Computed values

PbCdSeTe (space group R3m)
functional: MACE-MPA-0 (machine-learned potential)
volume: 29 Å³ per atom

Ta2WRu9 (space group P4/mmm)
functional: SevenNet-0 (machine-learned potential)
remark: without LO-TO splitting
highest-frequency Γ mode without LO–TO splitting: 208 cm-1

wurtzite BAs
functional: optB88-vdW
directional harmonic mean hole mass ⟨1/m$_h$*⟩⁻¹: 0.287 mₑ

HfTiGe$_2$ (hafnium titanium germanide) (space group Cmmm), (100) biaxial strain, ε = +2.25%
functional: LAK
N(E) within ~0.2 eV of E$_F$: 0.421 states/eV per atom

BiMnS$_3$ (bismuth manganese sulfide) (space group C2/m), (010) biaxial strain, ε = +1.5%
functional: rev-vdW-DF2
maximum first-shell bond length around bismuth: 2.791 Å
out-of-plane strain normal to (010): -1.193 %

Li$_3$In intermetallic (space group Fm$\bar{3}$m)
functional: GGA-PBE
elastic tensor component C$_{44}$: 26.58 GPa
ν$_H$: 0.256

HfTaC$_2$ (hafnium tantalum carbide) (space group P4/mmm)
functional: GGA-PBEsol
compression modulus: 301 GPa

Sn$_2$GeSiO$_8$ (space group Cmmm), under uniaxial strain of +0.75% in the [010] direction
functional: GGA-PBEsol
maximum first-shell bond length around tin: 2.096 Å
mean transverse strain ε$_{trans}$: -0.060 %